Calculated properties

When Nb4CoNi in I422 is calculated with DFT (r2SCAN), the field gradient Vzz (Nb) is 4.54 ×10²¹ V/m², the field gradient's asymmetry (Nb) is 0.94, the quadrupole coupling size (Nb) is 35.1 MHz, the highest NQR line (Nb) is 5.41 MHz, the field gradient Vzz (Co) is 1.58 ×10²¹ V/m² and the field gradient's asymmetry (Co) is 0.00.